Calculated properties

ordered MgSn0.5Si0.5N2 [I-42m], [001] axis strained by +1%, remaining dimensions unchanged / DSH / calculated minimum direct band gap: 3.691 eV / median optical excitation energy: 9.284 eV
Na2CuPS4 [I-42m] / HSE06 / calculated minimum direct band gap: 2.482 eV / median optical excitation energy: 6.859 eV